RPBE//rev-vdW-DF2 predicts that the reaction CCHCHCHCHC* + O* → CCHCHCCHC* + OH* on the Ru(10-11) surface has a ΔE‡ from the separately adsorbed reactants of 1.44 eV.